Simulation summary

ZrOS(110) covered by cubic CuI(110); r²SCAN+rVV10 with HSE06 band edges; VBO (CuI − ZrOS) 1.59 eV; CBO (CuI − ZrOS) 0.666 eV